Computed values

Formula & System & Method & Remark & co-adsorption energy of both molecules before reaction, negative if bound [eV] & Reaction energy from separated reactants to separated products [eV] & Reaction energy at the most stable site found, from separated reactants to separated products [eV] & Reaction energy excluding product desorption (separated reactants to adsorbed products) [eV] & Total desorption energy for the two gaseous byproducts [eV] \\
\hline
α-cristobalite SiO2(101) with 4.9 single Si-OH groups per nm² & reaction O-SiPh(OMe)2* + H2O + H2O → O-SiPh(OH)(OMe)* + MeOH + H2O (co-reactant's ligand exchange; following O-H* + SiPh(OMe)3 → O-SiPh(OMe)2* + MeOH; the grafted Si is bonded to one O of the surface), surface cell area 1.63 nm² & RPBE//r2SCAN+rVV10 & not checked against measurements & -0.62 & -0.19 & -0.16 & -0.15 & -0.04 \\